Ta2SiGe in Pmmm, orthorhombic, at 1.5 GPa by DFT (LDA) → density of states within about 0.2 eV of the Fermi energy 0.400 states/eV per atom, mean carrier speed at the Fermi energy 8.338 10⁵ m/s
TaAl in R-3m, rhombohedral by DFT-PBE → density of states within about 0.2 eV of the Fermi energy 0.634 states/eV per atom, mean carrier speed at the Fermi energy 4.725 10⁵ m/s, G_VRH 38.59 GPa, VRH-averaged elastic modulus E 106.6 GPa, single-crystal elastic constant C11 255.5 GPa, single-crystal elastic constant C12 132.9 GPa
chalcopyrite cadmium tin arsenide in I-42d, tetragonal by DFT-PBEsol → G_VRH 23.80 GPa, VRH-averaged elastic modulus E 62.37 GPa, single-crystal elastic constant C11 75.32 GPa, single-crystal elastic constant C12 44.92 GPa, single-crystal elastic constant C13 44.76 GPa, single-crystal elastic constant C33 74.18 GPa [measured: Young's modulus = 75 GPa]
In2SeS in Pmn21, orthorhombic, at 6 GPa by DFT-PBE → lattice parameter along the a axis 4.001 Å, cell length b 4.116 Å, length of lattice vector c 10.95 Å, mass per unit volume 6.276 g/cm³, mean nearest-neighbor separation 2.575 Å, smallest first-neighbour distance of sulfur 2.525 Å
LaOBiS2 in P4/nmm, tetragonal by r²SCAN+D3(BJ) → E_f -2.0 eV/atom
Sr2NbTiO6 in P4/mmm, tetragonal by DFT-PBE → volume 13 Å³ per atom
Sr4V3O10 in I4/mmm, tetragonal, biaxial ε_∥ = -0.5%, (001) plane by DFT-PBE → volume 12 Å³ per atom
NbVO5 in Cm, monoclinic, biaxial ε_∥ = +0.8%, (001) plane by PET-OMat-S (machine-learned potential) → volume 14 Å³ per atom
Al2Ni in P-3m1, trigonal by DFT-r2SCAN (remark: doubtful: it includes the strain energy of another functional's geometry) → E_f -0.3 eV/atom
antifluorite dimagnesium carbide, uniaxial strain ε = -2.4% along [001] by DFT-PBEsol (remark: without LO-TO splitting) → top zone-centre optical mode 425 cm⁻¹
PbHgS2 in P-6m2 by DFT-HSE06 → computed energy gap 0.0 eV
Ga4AsN3 in P-43m, cubic by DFT-PBE → volume 14 Å³ per atom
tetragonal hafnium dioxide, biaxial ε_∥ = +1.5%, (001) plane by PET-MAD-S 1.6 (machine-learned potential) → strain energy per atom 9.268 meV atom⁻¹, half-trace of the in-plane stress tensor (compression negative) 8.739 GPa
CdZnSe2 in R3m, rhombohedral, biaxial ε_∥ = +3%, (0001) plane by PBEsol+D3 (remark: without LO-TO splitting) → top zone-centre optical mode 224 cm⁻¹
ZrTiSn2S8, sheet, +0.75% biaxial strain in its plane by HSEsol → computed energy gap 1.6 eV
Zr4Co7Ge6 in Im-3m, cubic, biaxial ε_∥ = +1.6%, (001) plane by DFT-PBEsol → mass per unit volume 8.391 g/cm³, mean nearest-neighbor separation 2.491 Å, smallest first-neighbour distance of cobalt 2.391 Å, longest Co–X distance (X = first-shell neighbor) 2.529 Å, (001) out-of-plane strain -1.234 %